MoSi(001) slab [P2_13, no. 198], 9.7 Å film by DFT (PBEsol) => workfunction 4.18 eV
FePtNi2 [Cmmm], neutral Fe vacancy, 32-atom cell, from the pure elements by MACE-MPA-0 (machine-learned potential) => formation energy E_f 1.26 eV
tetragonal GeS2(110) slab [I-42d, no. 122], 13.8 Å film by HSE06@PBE => ionization potential 7.41 eV
PdTa2S3Se3 [Cm, no. 8], sheet, 2 layers by r2SCAN meta-GGA => average DOS within approximately ±0.2 eV of the Fermi level 0.132 states/eV per atom
TiAl3O6 [R3], neutral Al vacancy (site 3 of 3), 40-atom cell by HSE06 hybrid DFT => total spin magnetic moment of the cell 1 μB, largest local spin magnetic moment μ_spin 0.406 μB
Cu2NiSn(001) slab [Cmcm, no. 63], 6.5 Å film by BLYP => calculated energy band gap 0.00 eV
CdZnTe2(11-20) slab [R3m, no. 160], 4.4 Å film by HSE06@PBE => calculated energy band gap 2.91 eV
Ba2N(11-20) slab [R-3m, no. 166], 5.9 Å film by r2SCAN meta-GGA => surface energy σ 0.39 J/m^2
TaCo2Al(110) slab [P4/mmm, no. 123], 7.9 Å film by DFT (PBE) => average DOS within approximately ±0.2 eV of the Fermi level 1.019 states/eV per atom
HfS2 [P6_3mc, no. 186], sheet, 2 layers by PBE+D3(BJ) => ionization potential 6.30 eV
TiNiGe2(010) slab [Pmn2_1, no. 31], 11.5 Å film by DFT (PBE) => average DOS within approximately ±0.2 eV of the Fermi level 0.533 states/eV per atom
Ti2IrPtSi4 [Pm, no. 6], under +1.5% of biaxial strain in the (100) plane (on the ordered crystal's own axes) by DFT-LDA => average DOS within approximately ±0.4 eV of the Fermi level 0.486 states/eV per atom
PbSnSe2Te [R3m, no. 160], neutral lead-site vacancy, 35-atom cell, from the pure elements by DFT-LDA (remark: doubtful: it includes the strain energy of another functional's geometry) => formation energy E_f 2.21 eV
Pb3Sn2S5 [C2/m, no. 12], neutral sulfur self-interstitial, 30-atom cell, from the pure elements by DFT (PBEsol) (remark: doubtful) => formation energy E_f 1.50 eV
ZnCdGaAl3O8 [R3m, no. 160], neutral fluorine interstitial, 28-atom cell by DFT (PBEsol) => total spin magnetic moment of the cell 1 μB, largest local spin magnetic moment μ_spin 0.477 μB
CSi5 [P-6m2], B substituting for Si (site 1 of 5), 10% B by GFN1-xTB (tight binding) => average DOS within approximately ±0.4 eV of the Fermi level 0.226 states/eV per atom
TiVO4(010) slab [Pmn2_1, no. 31], 3.7 Å film by DFT (PBE) => surface energy σ 0.40 J/m^2
SnSTe, sheet by DFT (PBE) (remark: doubtful) => average DOS within approximately ±0.4 eV of the Fermi level 0.363 states/eV per atom
PdSe [P-3m1, no. 164], gold-for-palladium substitution, 1 in 18 by DFT (PBE) => average DOS within approximately ±0.4 eV of the Fermi level 0.563 states/eV per atom
In3GaP4 [Amm2], neutral P-on-Ga antisite, 32-atom cell, from the pure elements by DFT (PBE) (remark: doubtful: it includes the strain energy of another functional's geometry) => formation energy E_f 2.41 eV
Cd2Zn2S3Te [P3m1, no. 156], chlorine-for-tellurium substitution, 1 in 4 by DFT (PBE) => calculated energy separation between the highest filled and lowest empty states 0.000 eV
CsCl-type LuAu(110) slab, 5.0 Å film by PET-MAD-S 1.6 (machine-learned potential) => surface energy σ 1.27 J/m^2
La2NbCrGe6 [P-3m1, no. 164] by DFT (PBEsol) => compression modulus 105 GPa
In5GaN6(10-10) slab [P31m, no. 157], 10.4 Å film by r2SCAN+D3(BJ) => ionization potential 5.35 eV